- Sr2FeReO6 (SFRO) (No. 87), (101) slab, terminated by a half layer of Fe, with O beneath: DFT (r2SCAN) outward shift δz of outer Fe atoms with respect to mid-slab -0.58 Å
- NaN3 (R-3m), (11-20) surface, ending in NaN3 over NaN3: DFT (r2SCAN) outward shift δz of outer N atoms with respect to mid-slab -0.05 Å, outward shift δz of outer Na atoms with respect to mid-slab -0.20 Å